Zr3La deposited on SiO2
functional: r2SCAN with HSE06 band edges
remark: a learned potential made the glass; doubtful
hole barrier: 5.939 eV

TiCu2Al on 3C-SiC(110)
functional: r2SCAN with HSE06 band edges
remark: this method failed its lab check
electron barrier: 0.70 eV
hole barrier: 1.52 eV

Fd-3m ScNi2(111) on Pnnm CrB4(001)
functional: r2SCAN+rVV10
work of separation: 4.53 J/m²
shortest distance across: 1.97 Å
contact potential: 0.03 eV

CaPtO3(011)/AgGaSe2(101) interface
functional: r2SCAN+rVV10 with HSE06 band edges
valence offset (film less substrate): -1.41 eV
conduction offset (film less substrate): 0.31 eV

Ru(0001) in contact with zinc blende-type SiC(110)
functional: r2SCAN+rVV10
spacing: 1.95 Å

Ta5Si3–ZnTe(001) interface
functional: r2SCAN with HSE06 band edges
remark: this method failed its lab check
electron barrier: 1.57 eV
hole barrier: 0.39 eV

Ir(111) on NiSi(111) (MnP structure)
functional: r2SCAN+rVV10
remark: this method failed its lab check
work of separation: 4.41 J/m²
work of adhesion (at most twice the metal's surface energy): 4.41 J/m²
contact angle: 59 degrees

WSe2/WSi2N4 heterobilayer
functional: HSE06 with r2SCAN's spin-orbit shift
calculated lower sheet's gap: 2.730 eV
calculated upper sheet's gap: 1.720 eV

Ag3In on Si(110)
functional: r2SCAN with HSE06 band edges
remark: this method failed its lab check
electron barrier: 0.74 eV
hole barrier: 0.38 eV

Co(0001) in contact with Li3PO4(010)
functional: r2SCAN+rVV10 with HSE06 band edges
electron barrier: 4.12 eV

VH2–diamond(111) interface
functional: r2SCAN with HSE06 band edges
remark: this method failed its lab check
electron barrier: 4.82 eV
hole barrier: 0.48 eV

SrMg2As2(10-11) with a cubic ZrO2(110) overlayer
functional: r2SCAN+rVV10
work of separation: 0.95 J/m²
shortest distance across: 1.95 Å
interface dipole: -0.26 eV

I41/amd YSi2(001) on Pm-3m NbIr3(100)
functional: r2SCAN+rVV10
work of separation: 6.48 J/m²
shortest distance across: 2.35 Å
contact potential: -0.55 eV

R-3m Pt2Te3(0001) on P3121 Se(10-10)
functional: r2SCAN+rVV10
shortest distance across: 3.37 Å
interface dipole: 0.00 eV

Fd-3m Si(110) on I-42d CuGaSe2(110)
functional: r2SCAN+rVV10
work of separation: 1.99 J/m²
shortest distance across: 2.25 Å
interface dipole: 0.27 eV

K(110) in contact with WB(112)
functional: r2SCAN+rVV10
work of separation: 1.20 J/m²
work of adhesion (at most twice the metal's surface energy): 0.26 J/m²
contact angle: 0 degrees
spacing: 2.55 Å

I-42d CdSnAs2(100) on F-43m CdSe(100), fit 3
functional: DFT-HSE06
remark: not checked against measurements
valence offset (film less substrate): 0.66 eV
conduction offset (film less substrate): -0.54 eV

In(101) on CaZrO3(001) (orthorhombic perovskite structure)
functional: r2SCAN+rVV10
remark: this method failed a lab check: a work of adhesion's change between two substrates
work of separation: 0.73 J/m²
work of adhesion (at most twice the metal's surface energy): 0.73 J/m²
contact angle: 66 degrees

ZnTe0.6875S0.3125–InP0.875As0.125 heterointerface, (110) orientation, at the in-plane lattice constant of InP
functional: HSE06+SOC
remark: this method failed a lab check: barrier for electrons
electron barrier from the first layer into the second: -0.574 eV

CuInS2(110) with an AlAs(110) overlayer
functional: r2SCAN+rVV10
work of separation: 1.69 J/m²
shortest distance across: 2.29 Å
interface dipole: 0.01 eV

P212121 As2O5(100) on Fm-3m PbS(100)
functional: r2SCAN+rVV10 with HSE06 band edges
valence offset (film less substrate): -3.34 eV

Ni3Si–BAs(001) interface
functional: r2SCAN with HSE06 band edges
remark: this method failed its lab check
electron barrier: 1.44 eV
hole barrier: 0.32 eV

Ta2Ni–ZnO(0001) interface
functional: DFT-r2SCAN
interface energy: -1.73 J/m²

VH2 on α-Ga2O3(0001)
functional: r2SCAN with HSE06 band edges
remark: this method failed its lab check
electron barrier: 1.05 eV
hole barrier: 3.58 eV